DFT results

| crystal | system | method | remark | result |
|---|---|---|---|---|
| In-Ga-Zn oxide (amorphous, 1:1:4 metal atomic ratio) | Zn atom (bonded to 4 O and 1 H; to 4 O without the defect; 1.89 Å from the defect) at an O vacancy holding two H (charge +2; as one H on metal and a hydroxyl; the missing O was bonded to 2 Ga and 1 Zn; nearest metals Ga at 1.8 Å, Zn at 1.9 Å, Ga at 2.0 Å, Ga at 3.2 Å and Ga at 3.4 Å) | DFT (r2SCAN) | such values missed their lab check; a learned potential made the glass | QCC C_Q for Zn-67 -16.9 MHz; ηQ 0.16 |
| non-crystalline In-Zn oxide of metal composition In:Zn = 1:3 | Zn atom (bonded to 4 O; 3.43 Å from the defect) at an O vacancy holding one H (charge -1; as H on metal; the missing O was bonded to 4 Zn; nearest metals Zn at 1.3 Å, Zn at 1.7 Å, Zn at 1.7 Å, Zn at 2.8 Å and In at 3.3 Å) | DFT (r2SCAN) | such values missed their lab check; a learned potential made the glass; it may ionize in a larger cell; metals trap two of the electrons, and in HSE06 such forms are almost never as stable as charge +1; includes a lasting rearrangement of the glass | QCC C_Q for Zn-67 26.7 MHz; ηQ 0.22 |
| amorphous InGaZnO4 of low density (4.75 g/cm³) | Zn atom (bonded to 4 O; 3.63 Å from the defect) at interstitial H (charge -1; as a hydroxyl; nearest metals Zn at 2.5 Å, Zn at 2.5 Å, Zn at 3.2 Å, Ga at 3.6 Å and In at 3.6 Å) | DFT (r2SCAN) | such values missed their lab check; a learned potential made the glass; metals trap two of the electrons, and in HSE06 such forms are almost never as stable as charge +1 | QCC C_Q for Zn-67 -15.3 MHz; ηQ 0.39 |
| In-Ga-Zn oxide (amorphous, 5:1:6 metal atomic ratio) | Zn atom (bonded to 4 O; 3.97 Å from the defect) at interstitial H (charge +1; as a hydroxyl; nearest metals Zn at 2.3 Å, In at 2.4 Å, In at 2.5 Å, Zn at 2.6 Å and In at 3.0 Å) | HSE06 on r2SCAN geometries | such values missed their lab check; a learned potential made the glass | QCC C_Q for Zn-67 30.0 MHz |